First-principles data

When Zr2NiP2 (P63/mmc) (r2SCAN structure) is calculated with DFT-HSE06, the ballistic conductance per unit area across the (0001) plane is 0.169 ×10¹⁵ S/m², the ballistic conductance per unit area across the (10-10) plane is 0.175 ×10¹⁵ S/m², the ballistic conductance per unit area across the (11-20) plane is 0.172 ×10¹⁵ S/m² and the ballistic conductance per unit area across the (10-11) plane is 0.176 ×10¹⁵ S/m². When LuSi (Cmcm, #63) (r2SCAN structure, axes c < a < b) is calculated with HSE06 + Boltzmann transport with a constant mean free path (remark: the same calculation in r2SCAN missed its lab check; so anisotropic that a polycrystal's value can lie far from the mean), the single-band carrier concentration at 295 K from the absolute value of the mean RH is 12.9 ×10²² cm⁻³ and the Hall mobility per nm of mean free path at 295 K is 0.301 cm² V⁻¹ s⁻¹. We ran ωB97M-V/C-PCM//B3LYP-D4 on aqueous-phase silicon–nitrogen bond scission by two HF in silicon nitride modeled as the Si(OH)3-N(SiH3)2 cluster (3 further explicit waters, etchant at 1 mol/L, its parts already together, associative path) (remark: this method missed its lab check; in ωB97M-V/SMD it lies below a neighboring minimum, so is no barrier from that side) and found that its ΔG‡(TS2, H transfer) measured from the separated reactants at 25 °C is 33.8 kJ/mol. We ran DFT-r2SCAN on interstitial N at the (131) twin boundary in C54 TiSi2 (most stable interstitial site, one solute atom per 0.73 nm², with a the shortest axis and c the longest) (remark: not checked against measurements) and found that its energy of the segregated solute minus that of the solute at an interstitial site in bulk TiSi2 is -1.00 eV. When nitrogen interstitial in the subsurface region of θ-CuAl2(001) (Al-terminated) (the most weakly bound atom of an adsorbed layer of 5.5 N atoms/nm² (4 per cell), with the others left on the surface, most stable site up to 2.15 Å deep) is calculated with rev-vdW-DF2 (remark: a whole plane shifted sideways, so it may depend on the slab's size), the max. host atom displacement (combined effect of all N in the cell) is 0.91 Å and the energy needed to deform the host lattice to accommodate all N atoms in the cell is 1.93 eV. We ran DFT-r2SCAN on a free-standing 0.69 nm thick (11-20) film of Os (P63/mmc) (5 atomic layers) and found that its relaxed interlayer spacing d_1,2 (layers numbered from the top) is 1.225 Å, its relaxed interlayer spacing d_2,3 (layers numbered from the top) is 1.380 Å and its relaxed interlayer spacing d_3,4 (layers numbered from the top) is 1.380 Å. When the gas-phase reaction Ti(nPr)4 → TiH(nPr)3 + propene is calculated with ωB97M-V (remark: not checked against measurements; the saddle lies below the separated products), the enthalpy of activation at 298 K (one step) is 109.7 kJ/mol, the single-step barrier height in Gibbs free energy at 298 K and 1 bar is 119 kJ/mol, the single-step barrier height in Gibbs free energy at 500 K and 1 bar is 122 kJ/mol, the single-step barrier height in Gibbs free energy at 700 K and 1 bar is 125 kJ/mol and the single-step entropy of the transition state relative to the reactants at 298 K and 1 bar is -30 J/(mol K). When the reaction N-SiH2I* + H → N-SiH2* + HI (ligand's removal by a hydrogen atom; following N-H* + SiH2I2 → N-SiH2I* + HI; the grafted Si is bonded to one NH of the surface) on β-Si3N4(0001) with 6.0 NH2 and 6.0 NH per nm² (1.50 nm² cell) is calculated with HSE06-D3(BJ)//r2SCAN+rVV10 with a CCSD(T) cluster correction (remark: not checked against measurements; no other adsorption site was searched), the adsorption energy prior to reaction (negative values indicate binding) is -0.05 eV. We ran r2SCAN+rVV10 on Sb2 cluster on H-terminated Si(111) (one H per top Si atom) (remark: this method missed its lab check; reactions weren't searched for, so a lower one may exist) and found that its energy of the surface-bond-breaking configuration relative to the lowest-energy intact configuration is -1.60 eV. We ran DFT-r2SCAN on a Zn atom (bonded to 3 O; to 4 O without the defect; 2.47 Å from the defect) at an O vacancy (charge 0; the missing O was bonded to 1 In, 1 Ga and 2 Zn; nearest metals Zn at 1.8 Å, Ga at 1.9 Å, In at 2.0 Å, Zn at 2.5 Å and Zn at 3.7 Å) in non-crystalline InGaZnO4 formed by cooling at 270 kelvin per picosecond (remark: such values missed their lab check; a learned potential made the glass) and found that its ⁶⁷Zn NMR quadrupolar coupling parameter C_Q is 43.1 MHz and its electric field gradient asymmetry parameter is 0.63. When Sn cluster with 4 atoms on Cu(100) (unreacted with the surface) is calculated with r2SCAN+rVV10 (remark: this method missed its lab check), the energy of the heaped or upright form less the flat-lying form is 1.12 eV. When the reaction AcOH → OAc* + H* (by O-H scission; AcOH = acetic acid) on amorphous TiO2 with 4.1 OH per nm² (1.46 nm² cell, gas at 10 Pa) is calculated with transition-state theory on ωB97M-V//r2SCAN+rVV10 (remark: r2SCAN+rVV10 missed its lab check on sticking probabilities; one patch of a glass that a learned potential made; with estimated vibrations), the log10 of the first-order rate constant for reaction of the adsorbed species, in s⁻¹, at 250 °C is 10.4. We ran DFT-r2SCAN on near-interface O vacancy in Si4O5N2/Si(001) (4.7 Å into the amorphous Si4O5N2 from interface 1, total charge 0, reaction: among the atoms of Si-Si + H2O, a step that breaks O-H and forms Si-H) (remark: one path at one site in one model; may include a change elsewhere in the stack; not checked against measurements) and found that its EFS − EIS is -3.35 eV. We ran RPBE//rev-vdW-DF2 on CH2CNHC adsorbed on Ni(111) (remark: the same calculation in rev-vdW-DF2 missed its lab check) and found that its energy of formation from CH4(g), NH3(g) and H2(g) is 5.85 eV. We ran r2SCAN with HSE06 band edges on an I_{As} center in zinc-blende AlAs (F-43m, #216) (remark: a charge may not be stable) and found that its ZPL position for hole capture by a center of charge +1 is 1.64 eV, its structural relaxation energy after a defect of charge +1 captures a hole is 0.57 eV, its mean phonon energy ħω for hole capture at q = +1 is 25 meV, its lower bound on the Huang–Rhys factor S for hole capture in charge state +1 is 22.8, its classical energy barrier for hole capture by multiphonon emission at charge +1 is 0.50 eV and its emission FWHM at 300 K for hole capture in charge state +1 is 0.42 eV. We ran PBEsol (partly with r2SCAN force constants) + T-matrix and Boltzmann transport on a W_{i} center in cubic diamond (C) (neutral, 1e20 defects/cm³) (remark: the same calculation in r2SCAN missed its lab check; from a small supercell, whose images affect the defect strongly) and found that its κph at T = 200 K is 418 W m-1 K-1, its κph at T = 400 K is 333 W m-1 K-1 and its κph at T = 600 K is 314 W m-1 K-1.